{"formula": "TmAgW2O8", "sg": "P2/c", "case": "(010) surface", "xc": "r²SCAN", "remark": "4f levels left out", "semilocal ionisation energy [eV]": 6.24, "semilocal electron affinity [eV]": 4.03}
{"formula": "Na2AgSb", "sg": "#63", "case": "(110) slab, against: InP", "xc": "r²SCAN+rVV10", "semilocal ionisation energy [eV]": 3.47, "semilocal electron affinity [eV]": 2.64}
{"formula": "Y3Si6N11", "sg": "#100", "case": "(100) slab", "xc": "r²SCAN", "semilocal ionisation energy [eV]": 5.21, "semilocal electron affinity [eV]": 1.68}
{"formula": "bismuth sulfide (Bi2S3)", "sg": "#62", "case": "(010) slab, atoms: as cut", "xc": "r²SCAN+rVV10", "semilocal ionisation energy [eV]": 5.51, "semilocal electron affinity [eV]": 4.01}
{"formula": "CdSnSbAs", "sg": "#9", "case": "(010) slab, atoms: as cut", "xc": "r²SCAN+rVV10", "semilocal ionisation energy [eV]": 4.89, "semilocal electron affinity [eV]": 4.82}
{"formula": "K3Au3Sb2", "sg": "#166", "case": "(0001) slab", "xc": "r²SCAN+rVV10", "semilocal ionisation energy [eV]": 3.13, "semilocal electron affinity [eV]": 2.01}
{"formula": "CdCN2", "sg": "R-3m", "case": "(01-12) surface, atoms: as cut", "xc": "r²SCAN+rVV10", "semilocal ionisation energy [eV]": 5.13, "semilocal electron affinity [eV]": 2.36}
{"formula": "Ca2Zr3O8", "sg": "#12", "case": "(100) slab, atoms: as cut, against: SiC", "xc": "r²SCAN", "semilocal ionisation energy [eV]": 2.88, "semilocal electron affinity [eV]": -1.45}